Computed values

[r²SCAN] Pd3AgAu4 [I4/mmm, no. 139]: EFG tensor eigenvalue Vzz for Au = -3.04 ×10²¹ V/m², asymmetry parameter of the electric field gradient at Au = 0.89, magnitude of the Au quadrupole coupling constant = 40.3 MHz, highest nuclear quadrupole resonance frequency of gold = 22.6 MHz
[r2SCAN with HSE06 band edges] PoO2 [Fm-3m], Cl on O's site, in the growth that favours it most (remark: further charges may be stable): E_form at the VBM (q = +1) = 0.41 eV
[r²SCAN] Pd3Pt2Cu3 [Immm, no. 71]: EFG tensor eigenvalue Vzz for Pt = 1.36 ×10²¹ V/m², asymmetry parameter of the electric field gradient at Pt = 0.12
[r2SCAN with spin–orbit coupling] Ba2YFeO6 [Fm-3m]: anisotropy constant K = 0.0080 MJ/m³, MCA energy = 0.0069 meV per magnetic atom
[r2SCAN with spin–orbit coupling] Ca2Mg2Ni15 [R-3m, no. 166]: m_orb(Ca) for M ∥ c = -0.002 Bohr magnetons, local orbital moment on Ca for spin quantisation along the a axis = -0.001 Bohr magnetons
[r²SCAN] BaIrInGe [P4/nmm, no. 129]: EFG tensor eigenvalue Vzz for Ir = 11.8 ×10²¹ V/m², asymmetry parameter of the electric field gradient at Ir = 0.00
[r²SCAN] Ag2MgSnS4 [I-4, no. 82]: h⁺ polaron eff. mass = 1.2 mₑ
[r2SCAN with spin–orbit coupling] TiV2Mn3 [P4/mmm, no. 123]: local orbital moment on Ti for spin quantisation along the a axis = -0.014 Bohr magnetons
[r2SCAN+rVV10 with HSE06 band edges] Pbca ZnAs(010) on C2/m Gd3BiO3(100) (remark: 4f levels left out): valence band offset (ZnAs relative to Gd3BiO3) = -1.01 eV, conduction band offset (ZnAs relative to Gd3BiO3) = -0.73 eV
[r2SCAN with spin–orbit coupling] Ti3Mn4P4 [Immm, no. 71]: local orbital moment on Mn for spin quantisation along the a axis = 0.013 Bohr magnetons, m_orb(Mn) for M ∥ c = 0.017 Bohr magnetons
[r2SCAN with HSE06 band edges] SrHfO3 [Pnma], Co on Hf's site, in the growth that favours it most: formation energy ΔEf with the Fermi level at the center of the bandgap = 0.18 eV
[r²SCAN] CaTiPt [P4/nmm]: EFG tensor eigenvalue Vzz for Pt = -17.5 ×10²¹ V/m², asymmetry parameter of the electric field gradient at Pt = 0.00
[r²SCAN] double perovskite Ca2ScOsO6, 189Os Mössbauer effect: signed quadrupole coupling constant (QCC) of Os = -1.52 mm/s, EFG tensor eigenvalue Vzz for Os = -2.14 ×10²¹ V/m², asymmetry parameter of the electric field gradient at Os = 0.35
[r2SCAN with spin–orbit coupling] SrIr2O6 [P-31m, no. 162]: anisotropy constant K = 7.25 MJ/m³, MCA energy = 2.9 meV per magnetic atom
[r²SCAN] Ba4Cu [Pm-3m]: DOS at the Fermi level = 0.45 per eV per atom, unenhanced Sommerfeld coefficient γ = 5.30 mJ/(mol K²)
[r²SCAN] Pt2AgZn2 [P4/mbm, no. 127]: EFG tensor eigenvalue Vzz for Pt = -14.6 ×10²¹ V/m², asymmetry parameter of the electric field gradient at Pt = 0.93